Calculated properties

* Rh<sub>2</sub>In<sub>2</sub>Sn (P4/mbm), (1 0 0) facet, 3.5 Å thick film: r2SCAN meta-GGA E<sub>surf</sub> 1.3 J m⁻²
* Ca2MnBiO6 (C2/m), (010) surface, 8.3 Å film: DFT-LDA (remark: not the ground state; doubtful: it includes the strain energy of another functional's geometry) E<sub>surf</sub> 1.2 J m⁻²
* Ta<sub>2</sub>WGe<sub>6</sub> (C222), (0 0 1) facet, 20.1 Å thick film: HSE06 hybrid DFT (remark: doubtful: it includes the strain energy of another functional's geometry) E<sub>surf</sub> 1.7 J m⁻²
* D019 Co<sub>3</sub>Pt, (0001) facet, 4.1 Å thick film: HSEsol (remark: doubtful: it includes the strain energy of another functional's geometry) E<sub>surf</sub> 1.9 J m⁻²
* Nb<sub>2</sub>WSi<sub>2</sub> (P4/mbm), (1 0 0) facet, 9.8 Å thick film: r2SCAN meta-GGA E<sub>surf</sub> 2.5 J m⁻²
* LaAg3In2 (P63/mmc), (10-10) surface, 12.4 Å film: vdW-DF3-opt1 (remark: doubtful: it includes the strain energy of another functional's geometry) E<sub>surf</sub> 1.0 J m⁻²
* CrIr (P-6m2), (11-20) facet, 9.3 Å thick film: r2SCAN+rVV10 (remark: doubtful: the cells may be in different spin or electronic states, so their differences needn't come from the stated change) E<sub>surf</sub> 3.6 J m⁻²
* β-PbO<sub>2</sub>, (1 1 0) facet, 7.1 Å thick film: optB86b-vdW (remark: doubtful: it includes the strain energy of another functional's geometry) E<sub>surf</sub> 0.9 J m⁻²
* W5Mo3 (R32), (10-10) surface, 4.1 Å film: r2SCAN+SOC (remark: doubtful: it includes the strain energy of another functional's geometry) E<sub>surf</sub> 3.5 J m⁻²
* MnPt2Zn8 (Immm), (001) surface, 10.5 Å film: SOGGA (remark: not the ground state; doubtful: it includes the strain energy of another functional's geometry) E<sub>surf</sub> 1.8 J m⁻²
* Pt<sub>5</sub>Cu (C2/m), (1 0 0) facet, 11.6 Å thick film: optB88-vdW (remark: doubtful: it includes the strain energy of another functional's geometry) E<sub>surf</sub> 2.0 J m⁻²
* TaMo<sub>5</sub> (P-3m1), (11-20) facet, 8.9 Å thick film: BEEF-vdW (remark: doubtful: it includes the strain energy of another functional's geometry) E<sub>surf</sub> 2.9 J m⁻²
* ordered K<sub>0.5</sub>Na<sub>0.5</sub>CuTe (P-3m1), (11-20) facet, 11.0 Å thick film: DFT-LDA (remark: doubtful: it includes the strain energy of another functional's geometry) E<sub>surf</sub> 0.5 J m⁻²
* LiAg3Ru2O6 (C2/m), (010) surface, 4.4 Å film: r2SCAN+rVV10 (remark: doubtful: it includes the strain energy of another functional's geometry) E<sub>surf</sub> 1.7 J m⁻²
* ordered In<sub>0.6</sub>Al<sub>0.4</sub>As<sub>0.2</sub>Sb<sub>0.8</sub> (C2), (1 0 0) facet, 9.9 Å thick film: DFT-LDA (remark: doubtful: it includes the strain energy of another functional's geometry) E<sub>surf</sub> 0.7 J m⁻²
* Co<sub>3</sub>Ag<sub>2</sub>Cu<sub>2</sub> (I4mm), (1 0 0) facet, 5.3 Å thick film: HISS (remark: doubtful: it includes the strain energy of another functional's geometry) E<sub>surf</sub> 1.0 J m⁻²
* Y<sub>2</sub>RuCo (Fm-3m), (1 1 0) facet, 9.4 Å thick film: r2SCAN meta-GGA (remark: doubtful: the reference from which the result counts may be unsound) E<sub>surf</sub> 1.3 J m⁻²
* Cu<sub>8</sub>Al (I4/mmm), (1 1 0) facet, 10.8 Å thick film: TM (remark: doubtful: it includes the strain energy of another functional's geometry) E<sub>surf</sub> 2.1 J m⁻²
* SrCuPtGe<sub>2</sub> (I-4m2), (1 0 0) facet, 12.9 Å thick film: PET-OMAD-S (machine-learned potential) E<sub>surf</sub> 0.9 J m⁻²
* ScAgGa (P6<sub>3</sub>/mmc), (11-20) facet, 4.4 Å thick film: HSE06 hybrid DFT (remark: doubtful: it includes the strain energy of another functional's geometry) E<sub>surf</sub> 1.2 J m⁻²
* Pb<sub>2</sub>SnSeTe<sub>2</sub> (P3m1), (11-20) facet, 4.4 Å thick film: PET-MAD-S 1.6 (machine-learned potential) E<sub>surf</sub> 0.2 J m⁻²
* Ti<sub>3</sub>Nb<sub>2</sub>Ru<sub>5</sub> (P2/m), (1 1 0) facet, 11.2 Å thick film: PET-OMAD-S (machine-learned potential) E<sub>surf</sub> 2.6 J m⁻²
* MgTl2SiSe4 (I-42m), (100) surface, 4.0 Å film: AM05 E<sub>surf</sub> 0.2 J m⁻²
* Mg3Sc4Hf (P4/mmm), (110) surface, 11.4 Å film: r2SCAN meta-GGA E<sub>surf</sub> 1.2 J m⁻²
* Hf2RuAu6 (C2/m), (001) surface, 6.2 Å film: r2SCAN+SOC (remark: doubtful: it includes the strain energy of another functional's geometry) E<sub>surf</sub> 1.6 J m⁻²
* Y<sub>2</sub>CrMnO<sub>6</sub> (P2<sub>1</sub>/c), (0 1 0) facet, 5.6 Å thick film: r2SCAN+rVV10 (remark: not the ground state; doubtful: it includes the strain energy of another functional's geometry) E<sub>surf</sub> 1.6 J m⁻²
* Mn<sub>2</sub>AlSi (P4/mmm), (1 1 0) facet, 6.1 Å thick film: GGA-PBEsol E<sub>surf</sub> 2.0 J m⁻²
* RuCoNi2 (R-3m), (11-20) surface, 3.8 Å film: HSE06 hybrid DFT (remark: doubtful: it includes the strain energy of another functional's geometry) E<sub>surf</sub> 1.7 J m⁻²
* Ta<sub>5</sub>W (P4/mmm), (1 1 0) facet, 4.6 Å thick film: r2SCAN meta-GGA E<sub>surf</sub> 2.7 J m⁻²
* Pt2AuTe3 (P-3m1), (0001) surface, 10.2 Å film: HSE06 hybrid DFT (remark: doubtful: it includes the strain energy of another functional's geometry) E<sub>surf</sub> 0.2 J m⁻²
* NbRu3 (P63/mmc), (0001) surface, 6.5 Å film: r2SCAN meta-GGA E<sub>surf</sub> 2.4 J m⁻²
* NbRu<sub>2</sub>NiAl<sub>2</sub> (Amm2), (0 1 0) facet, 8.4 Å thick film: GGA-PBEsol E<sub>surf</sub> 2.2 J m⁻²